Calculated properties

Task: estimate the DFT-PBEsol result for a Ge-on-Al substitution (4-fold site) in Al₄CuPt in R3̄m (1 out of 16).
Answer: DOS near EF (about ±0.4 eV) 0.335 states/eV per atom

Q: What does PW91 give for a Br-on-S substitution (next to 3 Sn) in MoS₈Sn₃ in R3̄m (with 6.25% bromine) (remark: doubtful)?
A: The DOS near EF (about ±0.4 eV) is 0.341 states/eV per atom.

Q: What does DFT-PBEsol give for NbO in Pm3̄m?
A: The DOS near EF (about ±0.4 eV) is 0.392 states/eV per atom.

Q: What does DFT-PBEsol give for a neutral P vacancy in In₂PSb in R3m (28-site supercell)?
A: The DOS near EF (about ±0.4 eV) is 0.283 states/eV per atom.

Task: estimate the AM05 result for TaWN2 in Pmc21.
Answer: DOS near EF (about ±0.4 eV) 0.389 states/eV per atom

Q: What does r2SCAN+D3(BJ)-ATM give for a C-on-N substitution (next to 2 Mo and 4 Nb) in MoN₂Nb in Pmm2 (with 25% carbon)?
A: The DOS near EF (about ±0.4 eV) is 0.232 states/eV per atom.

Q: What does DFT-PBE give for FeMoP in Pnma?
A: The DOS near EF (about ±0.4 eV) is 0.813 states/eV per atom.

Task: estimate the DFT-PBEsol result for a neutral Ni vacancy in fluorite-type NiSi₂ (24-site supercell).
Answer: DOS near EF (about ±0.4 eV) 0.288 states/eV per atom

Task: estimate the PBE+D3(BJ) result for P substituting for As in In3AsSb2 in P-3m1 (1 in 4) (remark: doubtful).
Answer: DOS near EF (about ±0.4 eV) 0.471 states/eV per atom

Task: estimate the DFT-PBE result for MoNbSe₄ in Pmma (remark: doubtful).
Answer: DOS near EF (about ±0.4 eV) 0.515 states/eV per atom

Task: estimate the DFT-PBE result for Ga₂Zr in Cmmm.
Answer: DOS near EF (about ±0.4 eV) 0.355 states/eV per atom

Task: estimate the DFT-r2SCAN result for Ga₅Pd in I4/mcm.
Answer: DOS near EF (about ±0.4 eV) 0.236 states/eV per atom

Task: estimate the DFT-PBEsol result for Al2Cu in P-3m1.
Answer: DOS near EF (about ±0.4 eV) 0.265 states/eV per atom

Task: estimate the optB88-vdW result for hessite (Ag₂Te).
Answer: DOS near EF (about ±0.4 eV) 0.145 states/eV per atom

Q: What does GFN1-xTB (tight binding) give for an As-on-Sn substitution in Ge₃Si₄Sn in P3m1 (1 out of 4)?
A: The DOS near EF (about ±0.4 eV) is 0.178 states/eV per atom.

Task: estimate the DFT-r2SCAN result for a neutral Sr vacancy in SrAl4 in I4/mmm (45-atom cell).
Answer: DOS near EF (about ±0.4 eV) 0.263 states/eV per atom

Q: What does DFT-PBE give for an In-on-Sn substitution in AgNaSn in P6₃/mmc (1 out of 12)?
A: The DOS near EF (about ±0.4 eV) is 0.379 states/eV per atom.

Q: What does PBE+D3(BJ) give for SSeTa₂Te₂ in P3m1?
A: The DOS near EF (about ±0.4 eV) is 0.556 states/eV per atom and the ΔE_mix vs. P3m1 Ta₂Se₃S and P3m1 Ta₂Te₃S is 1.248 meV per atom.

Q: What does DFT-PBEsol give for O₄TiV in I4̄m2?
A: The DOS near EF (about ±0.4 eV) is 0.445 states/eV per atom, the spin polarization near the Fermi level is 84.53 % and the maximum atom-resolved spin moment is 0.908 μB.

Q: What does PBE+D3(BJ) give for a neutral Ta-on-Mo antisite in MoS₄Ta in P6̄m2 (24-site supercell)?
A: The DOS near EF (about ±0.4 eV) is 0.449 states/eV per atom.

Task: estimate the DFT-PBEsol result for tetragonal Si₂W in I4/mmm (at a (001) biaxial strain of +2%).
Answer: DOS near EF (about ±0.4 eV) 0.126 states/eV per atom

Task: estimate the DFT-PBE result for a Hf-on-Zr substitution (site 4 of 4) in As₃PZr₂ in Pm (with 6.25% hafnium).
Answer: DOS near EF (about ±0.4 eV) 0.192 states/eV per atom

Task: estimate the optB88-vdW result for a neutral P vacancy (site 1 of 2) in CP₄Ti₅ in C2/m (30-site supercell).
Answer: DOS near EF (about ±0.4 eV) 0.559 states/eV per atom

Task: estimate the DFT (LDA) result for a neutral Mn vacancy in MnO₄V in Cmmm (24-site supercell).
Answer: DOS near EF (about ±0.4 eV) 0.274 states/eV per atom, spin polarization near the Fermi level 44.73 %, M_tot per cell 8.989 μB and maximum atom-resolved spin moment 2.545 μB